First-principles data

Q: What does r²SCAN give for an O atom (neighbours Ga at 2.02 Å (which has 5 O), In at 2.11 Å (4 O), In at 2.14 Å (5 O); 2.54 Å from the defect) at an O vacancy (charge 0; the missing O was bonded to 2 In and 2 Ga; nearest metals Ga at 1.6 Å, In at 2.0 Å, In at 2.2 Å, Ga at 2.2 Å and Zn at 3.5 Å) in amorphous oxide with a metal composition of In:Ga:Zn = 2:3:1 (remark: such values missed their lab check; a learned potential made the glass)?
A: The ¹⁷O quadrupolar coupling constant C_Q is 5.19 MHz and the electric field gradient asymmetry parameter is 0.37.